DFT results

CoPS₃ homobilayer
functional: r²SCAN+rVV10
interfacial normal stiffness: 59.0 GPa/nm
interlayer sliding stiffness: 13.5 GPa/nm
vertical gap between the layers' outermost atomic centres: 3.271 Å

LuSBr homobilayer
functional: r²SCAN+rVV10
interfacial normal stiffness: 24.6 GPa/nm
interlayer sliding stiffness: 19.2 GPa/nm
vertical gap between the layers' outermost atomic centres: 2.016 Å